Simulation summary

When a wurtzite-structured Ga0.67Sc0.33N(0001) thin film with nitrogen-terminated WN(0001) top and bottom electrodes shorted together (8 cation planes thick, ordered alloy with zigzag chains of the rarer cation, NiAs-type WN strained to fit the film, abrupt single-domain model, at the interface that the polarization points toward) is calculated with r2SCAN+rVV10 (remark: not checked against measurements; an electrode reconstructed), the density of atomic contacts across the interface between film-side Sc and electrode-side W is 3.5 per nm², the shortest distance from a film scandium atom to an electrode tungsten atom is 3.00 Å and the mean contact distance d(Sc_film–W_electrode) is 3.00 Å.